First-principles data

MACE-MPA-0 (machine-learned potential) gives the (110) surface plane of B2 TiZn (d_slab = 11.0 Å) a γ_surf of 1.7 J/m². DFT (PBE) gives a neutral Al vacancy defect (site 1 of 4) in Al2 As1 In2 Sb3 in Pm, no. 6 (32-atom supercell, referenced to the pure elements) (remark: doubtful) a defect formation energy of 2.1 eV. WC gives the (11-20) surface plane of Al4 As2 Ga1 P3 in R3m, no. 160 (d_slab = 5.9 Å) an IP of 5.3 eV. DFT (PBEsol) predicts that the (010) surface plane of Co2 Si2 Ti1 V1 in P21/m, no. 11 (d_slab = 3.6 Å) has a DOS within ~0.2 eV of EF of 0.929 states/eV per atom. PW91 gives a neutral O vacancy (next to 1 Hf and 2 Sn) in HfSnO4 in Cmmm (24-atom cell, from the pure elements) a defect formation energy of 3.9 eV. PBE+D4 predicts that the (11-20) surface plane of Al1 Ga1 O3 in R3c, no. 161 (d_slab = 7.3 Å) has a conduction band minimum below the vacuum level of 4.6 eV. DFT (PBEsol) gives the (11-20) surface plane of Al1 Ga2 In2 Sb5 in R3m, no. 160 (d_slab = 6.8 Å) an IP of 4.7 eV. DFT (PBEsol) gives a (10-11) surface slab of Ga2 La1 (~9 Å thick, outermost Ga replaced by Pd) a work function Φ of 3.2 eV.